Calculated properties

Ta2WMoS8 (P3m1), neutral Mo-on-Ta antisite (site 1 of 2), 48-atom cell / rVV10 / average DOS within approximately ±0.4 eV of the Fermi level: 0.324 states/eV per atom
ZrRuAl (#157), Cd-on-Al substitution (Cd(Al)), 1 in 9 / HSE12 / average DOS within approximately ±0.4 eV of the Fermi level: 0.500 states/eV per atom